## bare W(110), reaction Ru(dmpd)2 → C14H21Ru* + H* (by C-H scission; Ru(dmpd)2 = bis(2,4-dimethylpentadienyl)ruthenium), 1.13 nm² cell, gas at 10 Pa
transition-state theory on r²SCAN+rVV10 results
remark: this method missed its lab check on sticking probabilities; crowded by its periodic images
log10 of the reverse rate constant in s⁻¹ at 250 °C: 2.2
log10 of the reaction probability at 250 °C: 0.0